DFT results

Compound & Space group & Case & Theory & Remark & Defect formation enthalpy ΔH_f [eV] \\
\hline
La2FeAlO6 & I4/m & neutral vacant Al site (Va_Al), relative to the pure elements, supercell of 40 atoms & WC & not the ground state; doubtful: it includes the strain energy of another functional's geometry & 6.8 \\
Ga7Al3 & P-1 & neutral Ga vacancy (site 3 of 4), 30-atom cell, Ga-rich & PBEsol & - & 0.4 \\